Calculated properties

With PET-OMat-S (machine-learned potential), we obtain for BaMgPtGe₂ [I-4m2] an energy of formation of -0.60 eV/atom.
Calculations on Sn₂Ge₃S₂Se₃ [R3m] ([0001] axis strained uniaxially by -0.75%) with r2SCAN meta-GGA yield a volume of 24.5 Å³/atom.